At the rVV10 level, Mn on the Fe site (site 1 of 2) in FeCl₃ (P1, No. 1) (sublattice concentration 1/8) shows a net spin moment of the cell of 1 μB and a largest spin moment on one atom of 3.585 μB.

At the LDA+U level, Mn on the Zn site in LN-type ZnTiO₃ (dopant: Mn, 25%) shows a net spin moment of the cell of 5 μB and a largest spin moment on one atom of 4.043 μB.

According to TASK, a neutral missing Co atom in a sheet of CoTeMoO₆ (36 atoms per supercell) (remark: not the ground state) has a net spin moment of the cell of 11 μB and a largest spin moment on one atom of 3.059 μB.

According to DFT-r2SCAN, In on the Mo site (site 3 of 3) in ordered W₀.₂₅Mo₀.₇₅SeTe (Pmm2, No. 25) (sublattice concentration 1/6) (remark: doubtful: the moment doesn't fit the electron count, so bands are partly filled on this k-mesh) has a net spin moment of the cell of 1.401 μB and a largest spin moment on one atom of 0.524 μB.

According to N12, Fe on the Ni site in Ni₂Mn₃O₈ (C2/m, No. 12) (sublattice concentration 1/8) (remark: doubtful: the moment doesn't fit the electron count, so bands are partly filled on this k-mesh) has a net spin moment of the cell of 17.77 μB and a largest spin moment on one atom of 3.387 μB.

According to DFT-PBEsol, P on the S site (3-fold site) in Ag₂Cr₂SiS₆ (C2/m, No. 12) (sublattice concentration 1/18) (remark: not the ground state) has a net spin moment of the cell of 17 μB and a largest spin moment on one atom of 2.688 μB.

According to DFT-PBEsol, a neutral missing Sb atom in double perovskite CrMn₂SbO₆ (40 atoms per supercell) (remark: not the ground state) has a net spin moment of the cell of 47 μB and a largest spin moment on one atom of 4.056 μB.

According to r2SCAN+D3(BJ), Pd on the Mg site in B1 MgO (sublattice concentration 1/27) has a net spin moment of the cell of 2 μB and a largest spin moment on one atom of 1.306 μB.

According to DFT-HSE06, Bi substituting for Te in ZnInAsTe (R3m) (1 in 7) (remark: doubtful) has a net spin moment of the cell of 0.250 μB and a largest spin moment on one atom of 0.062 μB.

At the AK13 level, F on the O site (site 4 of 7) in Y₃TaO₇ (P1̄, No. 2) (sublattice concentration 1/28) shows a net spin moment of the cell of 0.999 μB and a largest spin moment on one atom of 0.407 μB.

At the r2SCAN+rVV10 level, Co substituting for Ca in CaV2O5 (P21/m) (1 in 4) shows a net spin moment of the cell of 3 μB and a largest spin moment on one atom of 2.570 μB.

According to DFT (LDA), Cd substituting for In (site 3 of 3) in In3Ga3AlP7 (R3m) (1 in 9) (remark: doubtful) has a net spin moment of the cell of 0.119 μB and a largest spin moment on one atom of 0.008 μB.

At the DFT (LDA) level, a neutral O interstitial in AcGaF6 (R-3m) (24-atom cell) shows a net spin moment of the cell of 2 μB and a largest spin moment on one atom of 1.294 μB.

According to DFT (LDA), As substituting for S (next to 2 Hg and 2 Zn) in HgZn2S3 (Cm) (1 in 15) (remark: doubtful: the moment doesn't fit the electron count, so bands are partly filled on this k-mesh) has a net spin moment of the cell of 0.763 μB and a largest spin moment on one atom of 0.265 μB.

At the DFT-r2SCAN level, Si substituting for Co in Co (Fm-3m) (1 in 27) (remark: doubtful) shows a net spin moment of the cell of 45.65 μB.

According to BEEF-vdW, As substituting for S (site 2 of 3) in Mg6S5Se (C2/m) (1 in 20) has a net spin moment of the cell of 0.998 μB and a largest spin moment on one atom of 0.273 μB.

At the DFT-HSE06 level, Ni substituting for Fe in WFePd6 (P4/mmm) (1 in 4) shows a net spin moment of the cell of 14.5 μB and a largest spin moment on one atom of 3.692 μB.

According to AM05, a neutral missing Sn atom (6-fold site) in ordered SnGe₁.₅Si₀.₅N₄ (R3m, No. 160) (28 atoms per supercell) has a net spin moment of the cell of 3.997 μB and a largest spin moment on one atom of 0.424 μB.

At the DFT-HSE06 level, In on the Ge site in Na₂GeHfSe₄ (P2/m, No. 10) (sublattice concentration 1/4) (remark: doubtful) shows a net spin moment of the cell of 0.497 μB and a largest spin moment on one atom of 0.073 μB.

According to rev-vdW-DF2, Sb on the S site (site 3 of 4) in TiSn₃S₈ (P3̄m1, No. 164) (sublattice concentration 1/24) (remark: doubtful: the moment doesn't fit the electron count, so bands are partly filled on this k-mesh) has a net spin moment of the cell of 0.750 μB and a largest spin moment on one atom of 0.105 μB.

At the N12 level, a neutral Cd vacancy (site 2 of 3) in Cd3Zn5S4Se4 (P3m1) (48-atom cell) (remark: doubtful: the moment doesn't fit the electron count, so bands are partly filled on this k-mesh) shows a net spin moment of the cell of 0.735 μB and a largest spin moment on one atom of 0.081 μB.

At the DFT-PBEsol level, a neutral missing As atom (site 1 of 5) in GaAl₆P₂As₅ (R3m, No. 160) (42 atoms per supercell) (remark: doubtful) shows a net spin moment of the cell of 0.374 μB and a largest spin moment on one atom of 0.036 μB.

According to HSEsol, Sb on the Bi site in NiPtBi₂O₈ (P2/m, No. 10) (sublattice concentration 1/4) has a net spin moment of the cell of 4 μB and a largest spin moment on one atom of 1.720 μB.

According to vdW-DF-C09, Cd on the In site (site 3 of 3) in ordered In₀.₇₅Ga₀.₂₅Se (P1̄, No. 2) (sublattice concentration 1/12) (remark: doubtful: a missing or small moment may come from starting with too little spin, or none) has a net spin moment of the cell of 0.000 μB and a largest spin moment on one atom of 0.000 μB.